Simulation summary

Crystal & System & Functional & Remark & Thermodynamically stable charge state with the Fermi level at the Si valence band maximum [e] & Most stable charge state for a Fermi level at the Si conduction-band edge [e] \\
\hline
a Si dangling bond (backed by two O and one Si) with added S near the interface of SiO2 on Si(001) (model 2) & 0.9 Å into the amorphous SiO2 from interface 1 & HISS & one site in one model; shallow levels aren't counted; a lower structure may be missing; the passivant also bonds to other atoms; includes a wider rearrangement of the stack; its rebonding leaves an atom further out short of a bond & 0.00 & -1 \\
O vacancy near the interfaces of HfO2 over SiO2 on Si(001) & 0.9 Å inside the amorphous HfO2 layer from interface 3 (second SiO2/HfO2 boundary), 2 Hf and 1 Si neighbours bonded & r2SCAN meta-GGA & one site in one model; shallow levels aren't counted; includes a wider rearrangement of the stack; its rebonding leaves an atom further out short of a bond; a lower structure may be missing & 2 & 0.00 \\
an O vacancy with added H near the interface of Si4O5N2 on Si(001) & 0.6 Å into the amorphous Si4O5N2 from interface 1 & r2SCAN meta-GGA & one site in one model; shallow levels aren't counted & 1 & -1 \\
H interstitial near the Si(001) interface with HfO2 & 0.5 Å into the Si from interface 2, the lower (001) face of Si against HfO2, bonded to 1 O at charge +1, bonded to 2 Hf at charge -1 & HISS & one site in one model; shallow levels aren't counted; its depth differs with its charge & 1 & -1 \\